Simulation summary

Within r²SCAN, the (101̄2) surface plane of hexagonal InSc₂N in P6₃/mmc, No. 194 is found to have a γ_surf of 1.4 J/m2.